Computed values

Calculations on the product complex of the gas-phase reaction Si(CH3)3(N(CH3)2) + Si(OH)3(Si(OH)3) → Si(CH3)3(Si(OH)3) + Si(OH)3(N(CH3)2) (singlet; second reactant: a molecular model of an oxygen vacancy, which is an Si-Si bond; surface modeled: silica) with PBE0-D3(BJ)//ωB97X-D3(BJ) (remark: not checked against measurements) yield a 298 K enthalpy referenced to the isolated reactants of -77.3 kJ mol⁻¹.
With r2SCAN ΔSCF on r2SCAN+rVV10 geometries, we obtain for a C atom (bonded to H and 2 C) of intact adsorbed benzene on bare, unpassivated NiSi(010) (space group No. 62, Pnma setting, b shortest) (surface coverage 0.89 nm⁻²) (remark: its lab check passed, but had no case like this; the thin slab distorts; the surface is metastable, as it has a lower form) a C 1s core-level binding energy relative to E$_F$ (calibrated against one experimental peak) of 284.08 eV.
With ωB97M-V//ωB97X-D3(BJ), we obtain for the ionizing collision of an electron with a free RuO$_2$ molecule producing RuO + O⁺ + 2e (remark: not checked against measurements) a thermochemical threshold at 0 K of 19.01 eV.
Calculations on Se_ad on free-standing puckered single-layer GeSe with r2SCAN+rVV10 + SOC (remark: an unsure charge correction; such values missed their lab check) yield an E(0/−2) - E$_{VBM}$ of 1.43 eV, an E$_{CBM}$ - E(0/−2) of 0.14 eV and a vacuum-aligned ε(0/-2) of -3.54 eV.
With optB88-vdW//rev-vdW-DF2, we obtain for the reaction MoO2Cl* → MoO2* + Cl* on Mo(110) (remark: the same calculation in rev-vdW-DF2 missed its lab check; the saddle is mainly another motion than the bond's breaking) an activation energy (E$_a$) relative to the adsorbed reactant state of 0.21 eV.
Calculations on a carbon dangling bond with three silicon back bonds near the interface between SiO$_2$ and the polar surfaces of 4H-SiC (0.8 Å into the 4H-SiC from interface 2, the C face, (000-1), of 4H-SiC against SiO2, total charge 0, reaction: C-H + HF → C-F + H2) with HSE06 + transition-state theory with a kT/h prefactor (remark: one path at one site in one model; more than one step, with one saddle converged; not checked against measurements) yield an order of magnitude, log10(k/s⁻¹), of the forward rate with zero-point vibrational energy correction at 125 °C of -54.6, an order of magnitude, log10(k/s⁻¹), of the forward rate with zero-point vibrational energy correction at 400 °C of -26.8, a common logarithm of the zero-point-corrected back-reaction rate in s⁻¹ at 125 °C of -29.6 and a common logarithm of the zero-point-corrected back-reaction rate in s⁻¹ at 400 °C of -12.0.
Calculations on an adatom of S on free-standing monolayer 2H-WSe2 with rev-vdW-DF2 (remark: the same atoms are lower as another defect; not checked against measurements) yield a neutral formation energy referenced to α-S of 1.41 eV.
With r2SCAN+rVV10, we obtain for layered hexagonal (held flat) AlN with In on 16.7% of the cation sites (clamped to the wurtzite phase's (0001) plane at 0% biaxial strain, one quasi-random Al40In8N48 cell) (remark: not checked against measurements) a ΔE relative to the wurtzite film of 508.9 meV per formula unit.